amorphous InGaZnO4, In atom (bonded to 5 O at 2.05 to 2.37 Å), defect-free, quenched sample 5
functional: r2SCAN
remark: such values missed their lab check, which had only other elements; a learned potential made the glass
¹¹⁵In quadrupole coupling C_Q (eQV_zz/h): -254 MHz
asymmetry parameter η of the electric field gradient tensor: 0.71

amorphous oxide of In and Ga in the atomic ratio 1:1, In atom (bonded to 6 O; 2.74 Å from the defect) at an O vacancy (charge +2; the missing O was bonded to 3 In and 1 Ga; nearest metals Ga at 2.0 Å, In at 2.3 Å, In at 2.5 Å, In at 2.7 Å and In at 3.3 Å)
functional: LAK on r2SCAN geometries
remark: such values missed their lab check, which had only other elements; a learned potential made the glass; the sign means little, as η is near 1
¹¹⁵In quadrupole coupling C_Q (eQV_zz/h): -157 MHz

amorphous In-Ga oxide (In:Ga = 3:1), In atom (bonded to 5 O at 2.08 to 2.29 Å), defect-free, quenched sample 1
functional: HSE06 on r2SCAN geometries
remark: such values missed their lab check, which had only other elements; a learned potential made the glass
¹¹⁵In quadrupole coupling C_Q (eQV_zz/h): -147 MHz

amorphous In-Ga-Zn-O (In:Ga:Zn = 1:1:4), In atom (bonded to 5 O; 3.69 Å from the defect) at an O vacancy holding two H (charge 0; as two H on metals; the missing O was bonded to 2 Ga and 1 Zn; nearest metals Zn at 1.9 Å, Ga at 1.9 Å, Ga at 2.1 Å, Ga at 3.0 Å and Ga at 3.1 Å)
functional: LAK on r2SCAN geometries
remark: such values missed their lab check, which had only other elements; a learned potential made the glass; includes a lasting rearrangement of the glass
¹¹⁵In quadrupole coupling C_Q (eQV_zz/h): -199 MHz

amorphous In-Ga-Zn-O (In:Ga:Zn = 2:2:1), In atom (bonded to 5 O at 2.09 to 2.21 Å), defect-free, quenched sample 2
functional: LAK on r2SCAN geometries
remark: such values missed their lab check, which had only other elements; a learned potential made the glass
¹¹⁵In quadrupole coupling C_Q (eQV_zz/h): -158 MHz

amorphous In-Ga-Zn-O (In:Ga:Zn = 5:1:3), In atom (bonded to 6 O; 2.84 Å from the defect) at an O vacancy holding two H (charge +2; as one H on metal and a hydroxyl; the missing O was bonded to 3 In and 1 Zn; nearest metals In at 2.1 Å, In at 2.1 Å, In at 2.6 Å, Zn at 2.7 Å and In at 3.6 Å)
functional: r2SCAN
remark: such values missed their lab check, which had only other elements; a learned potential made the glass; includes a lasting rearrangement of the glass
¹¹⁵In quadrupole coupling C_Q (eQV_zz/h): -194 MHz
asymmetry parameter η of the electric field gradient tensor: 0.37

amorphous In-Ga-Zn-O (In:Ga:Zn = 2:1:1), In atom (bonded to 6 O; 3.38 Å from the defect) at interstitial H (charge -1; as H on metal; nearest metals In at 1.8 Å, Zn at 1.9 Å, Zn at 1.9 Å, Zn at 2.3 Å and Ga at 3.2 Å)
functional: LAK on r2SCAN geometries
remark: such values missed their lab check, which had only other elements; a learned potential made the glass; usually not the lowest form at this charge
¹¹⁵In quadrupole coupling C_Q (eQV_zz/h): -103 MHz

amorphous In-Ga-Zn oxide (In:Ga:Zn = 4:2:3), In atom (bonded to 5 O at 2.06 to 2.61 Å), defect-free, quenched sample 2
functional: LAK on r2SCAN geometries
remark: such values missed their lab check, which had only other elements; a learned potential made the glass; the sign means little, as η is near 1
¹¹⁵In quadrupole coupling C_Q (eQV_zz/h): -137 MHz